When a loss peak (mostly the symmetric stretch of H bonded to Ru and Si) in the infrared difference spectrum (after less before, reacting groups only, field normal to the surface, 20 cm-1 line width) of the step Cl* + SiH3* → SiH3Cl (earlier: SiH3Cl dissociates at its bond to Cl) on uncovered (0001) face of ruthenium (supercell cross-section 1.0 nm²) is calculated with r2SCAN+rVV10 (remark: not checked against measurements; the product may have lower forms), the per-cell reduction in infrared intensity I_IR, from peak height as a single-line equivalent is 8.7 km/mol.